triclinic VPO$_4$F (space group P$\bar{1}$, triclinic)
functional: HSE06
remark: doubtful
calculated largest eigenvalue gap in the neighborhood of the Fermi level: 2.824 eV

monoclinic SnPbSSe (space group Pm, monoclinic), neutral S vacancy (next to 1 Pb and 2 Sn), 32-atom cell
functional: LDA
calculated largest eigenvalue gap in the neighborhood of the Fermi level: 0.240 eV
calculated energy gap between occupied and unoccupied states: 0.240 eV